First-principles data

| Crystal | Symmetry | Theory | Result |
|---|---|---|---|
| KTlPb2Cl6 | R3 | r²SCAN+rVV10 | average QTAIM charge of K 0.87 e; average QTAIM charge of Tl 0.76 e; average QTAIM charge of Pb 1.33 e; average QTAIM charge of Cl -0.72 e |
| cubic GeP<sub>2</sub> | No. 205 | r2SCAN meta-GGA | average QTAIM charge of Ge 0.80 e; average QTAIM charge of P -0.40 e |
| monoclinic NaGa<sub>5</sub>I<sub>6</sub> | No. 12 | r²SCAN+rVV10 | average QTAIM charge of Na 0.86 e; average QTAIM charge of Ga 0.55 e; average QTAIM charge of I -0.60 e |
| orthorhombic La<sub>3</sub>Cu<sub>4</sub>Ga<sub>4</sub> | No. 71 | r2SCAN meta-GGA | average QTAIM charge of La 1.49 e; average QTAIM charge of Cu -0.69 e; average QTAIM charge of Ga -0.43 e |
| triclinic PdSe<sub>2</sub>S<sub>4</sub>Cl<sub>2</sub> | No. 2 | r²SCAN+rVV10 | average QTAIM charge of Pd 0.46 e; average QTAIM charge of Se 0.36 e; average QTAIM charge of S -0.05 e; average QTAIM charge of Cl -0.50 e |
| Ni6InSi | P4/mmm | r2SCAN meta-GGA | average QTAIM charge of Ni -0.17 e; average QTAIM charge of In 0.55 e; average QTAIM charge of Si 0.46 e |
| monoclinic Ti<sub>2</sub>Nb<sub>4</sub>C<sub>3</sub>P<sub>3</sub> | No. 15 | r2SCAN meta-GGA | average QTAIM charge of Ti 1.61 e; average QTAIM charge of Nb 1.58 e; average QTAIM charge of C -1.88 e; average QTAIM charge of P -1.29 e |
| hexagonal Fe<sub>6</sub>GaGe | No. 187 | r2SCAN meta-GGA | average QTAIM charge of Fe 0.10 e; average QTAIM charge of Ga -0.12 e; average QTAIM charge of Ge -0.47 e |
| cubic In<sub>7</sub>RhGeO<sub>8</sub> | No. 216 | r2SCAN meta-GGA | average QTAIM charge of In 1.31 e; average QTAIM charge of Rh -1.12 e; average QTAIM charge of Ge 2.42 e; average QTAIM charge of O -1.31 e |
| orthorhombic Hf<sub>4</sub>Zr<sub>4</sub>In<sub>3</sub> | No. 71 | r2SCAN meta-GGA | average QTAIM charge of Hf 0.21 e; average QTAIM charge of Zr 0.62 e; average QTAIM charge of In -1.10 e |
| monoclinic SrMo<sub>2</sub>O<sub>4</sub>(PO<sub>4</sub>)<sub>2</sub> | No. 14 | r2SCAN meta-GGA | average QTAIM charge of Sr 1.74 e; average QTAIM charge of Mo 2.88 e; average QTAIM charge of P 3.89 e; average QTAIM charge of O -1.27 e |
| tetragonal Ni<sub>2</sub>Pt<sub>2</sub>SnSi | No. 99 | r2SCAN meta-GGA | average QTAIM charge of Ni -0.18 e; average QTAIM charge of Pt -0.71 e; average QTAIM charge of Sn 0.71 e; average QTAIM charge of Si 1.06 e |